DFT results

SrCaMg2Cu4 (P4/mmm), 1 + 1 superlattice by PET-OMat-S (machine-learned potential) -> elastic constant C44 22.71 GPa, isotropic Poisson ratio (VRH) 0.291, polycrystalline longitudinal sound velocity 4.130 km s⁻¹, transverse elastic wave velocity in the polycrystal 2.243 km s⁻¹, θ_D from the mean sound velocity 274.9 K